{"compound": "gaseous PCl2(OSiMe3)", "system": "name: dichloro(trimethylsiloxy)phosphine", "method": "ωB97X-D3(BJ)", "P-Cl distance (center to ligand) [Å]": 2.074, "P-O distance [Å]": 1.574, "Cl-P-Cl angle [degrees]": 98, "Cl-P-O angle [degrees]": 102}